Calculations on NbCu3S4 (P-42m) with PBE yield a formation energy of -0.52 eV per atom.

Calculations on Ba2MgMoO6 (Fm-3m) with r2SCAN+U yield a formation energy of -2.87 eV per atom.

Calculations on Ir2AsPS2 (P21) with r²SCAN yield a formation energy of -0.78 eV per atom.

Calculations on NaCaC2N (Cm) with r²SCAN yield a formation energy of -0.43 eV per atom.

Calculations on Fe2Li2OSe3 (Pc) with r²SCAN yield a formation energy of -1.02 eV per atom.

With r²SCAN, we obtain for GaKO2 (Pna21) a formation energy of -2.03 eV per atom.

Calculations on U2BC (P21/m) (without spin polarization) with r²SCAN yield a formation energy of -0.17 eV per atom.

With r²SCAN, we obtain for Rh6NaSiP3 (P-6m2) a formation energy of -0.82 eV per atom.

With r²SCAN, we obtain for TiBaLi2O4 (Ama2) a formation energy of -2.86 eV per atom.

With r2SCAN+rVV10, we obtain for OsPS (P21/c) a formation energy of -0.58 eV per atom.

With r²SCAN, we obtain for IrAuF8 (C2) a formation energy of -1.40 eV per atom.

Calculations on CaAl2O7B2 (R-3c) with r²SCAN yield a formation energy of -3.07 eV per atom.

Calculations on CrMnTe2Br (Pnma) with r2SCAN+rVV10 yield a formation energy of -0.67 eV per atom.

Calculations on PaF5 (P4/n) with r2SCAN+rVV10 yield a formation energy of -4.01 eV per atom.

Calculations on UNaO3 (Im-3) with r²SCAN yield a formation energy of -3.13 eV per atom. Experimentally, UNaO3 (Pnma) has a formation enthalpy of -1497.6 kJ/mol (298.15 K, solution calorimetry).

With r2SCAN+U, we obtain for Mn5LiO8 (C2/m) a formation energy of -2.04 eV per atom.

Calculations on SnZrS3 (Pnma) with r²SCAN yield a formation energy of -1.29 eV per atom.

Calculations on KPd3BiS2 (R-3m) with r²SCAN yield a formation energy of -0.50 eV per atom.

Calculations on Ca2CrReO6 (Fm-3m) with r²SCAN yield a formation energy of -2.53 eV per atom.

With r²SCAN, we obtain for Ta2AlC MAX phase (P63/mmc) (no spin) a formation energy of -0.59 eV per atom.

Calculations on Mn3OC2N4 (R-3m) with r²SCAN yield a formation energy of -0.61 eV per atom.

With PBE, we obtain for A15 V3As (Pm-3n) a formation energy of -0.45 eV per atom.

With r²SCAN, we obtain for Al3AgGd (I4mm) a formation energy of -0.40 eV per atom.

Calculations on TiMn2Rh4Sb3 (Imm2) with r2SCAN+rVV10 yield a formation energy of -0.62 eV per atom.